Calculated properties

Si(001)-2×1 surface without adsorbates, band of the bend of SiH bonded to C and two Si (mixed with the C-Si stretch of SiH2 bonded to C and Si; skeletal bend at C bonded to four Si; the highest in wavenumber of 3 such; one mode per cell) at the reacting site after the step Si2H6(g) → Si2H5* + H* (at the two atoms of one dimer (bare Si and bare C)), 2.4 nm² surface cell by rev-vdW-DF2 (remark: the product may have lower forms) → ω_harm 797 cm-1
amorphous InGaZnO₄ cooled from the melt at 3 K/ps, O atom (bonded to 2 Ga and 1 Zn; to 2 Ga and 2 Zn without the defect; 2.65 Å from the defect) at an O vacancy with one H 2.1 Å away (charge -1; as H on metal; the missing O was bonded to 2 In, 1 Ga and 1 Zn; the metals nearest to the vacant site are In at 1.3 Å, In at 2.1 Å, Ga at 2.3 Å, Zn at 2.7 Å and Ga at 3.4 Å) by r²SCAN (remark: such values missed their lab check; a learned potential made the glass; metals trap two of the electrons, and in HSE06 such forms are almost never as stable as charge +1) → oxygen-17 quadrupolar coupling C_Q 4.68 MHz, electric-field-gradient (EFG) asymmetry η 0.34
low-cristobalite SiO₂ (101) facet terminated by single silanols at 4.9/nm², surface O atom (bonded to Si, and to Sb of the adsorbate; 0.4 Å below the adsorbate-free surface's top heavy atom) beside the adsorbed product of the step O-SbCl2* + H2O → O-SbCl(OH)* + HCl (earlier: SbCl3 binds at O-H and loses Cl as HCl), adsorption density 0.61 nm⁻² by r²SCAN ΔSCF on r²SCAN+rVV10 geometries (remark: its lab check passed, but had no case like this; the product may have lower forms) → initial-state component of the O 1s binding energy shift with respect to the substrate line -0.16 eV
zinc monoxide (ZnO), Cu(Zn)-Liᵢ complex, charge 0, Cs symmetry, local vibrational mode: the 2nd highest of 7 by r²SCAN (remark: its lab check passed, but had no case like this) → harmonic vibrational wavenumber 658 cm-1, harmonic vibrational wavenumber after ⁷Li → ⁶Li substitution of the defect Li atom 694 cm-1
amorphous form of HfOF₂, reaction Hf(CO)2* + 4 F* → Hf vacancy + HfF4(CO)2(g) at a top Hf atom (originally bonded to 6 F), 1.39 nm² supercell by RPBE//r²SCAN+rVV10 (remark: not checked against measurements; a state may be metastable; one site of one small amorphous model) → etch product desorption energy 0.21 eV
Ir (Fm-3m), randomly placed Ti atoms on Ir sites, 12.0 per 100 lattice sites by PBEsol → rms displacement u_rms of atoms from their lattice sites 0.04 angstrom, max. principal strain vs. ideal crystal of equal volume, any cell, ±2 % points 0.1 %
Rh(hfac)(CO)2 adsorbed on Rh(211) precovered with 4.5 Si per nm², 1.78 nm² cell, hfac: hexafluoroacetylacetonate by rev-vdW-DF2 (remark: this method missed its lab check on clean surfaces; it binds differently on the clean surface) → change in adsorbate binding energy from the clean surface (positive = weakened, negative = strengthened) 0.49 eV
IrSi (Pnma), interstitial Pt by PBEsol on r²SCAN geometries (remark: not checked against measurements; it pushes an atom of Ir off its site) → dissolution energy of Pt, referenced to bulk Pt 1.84 eV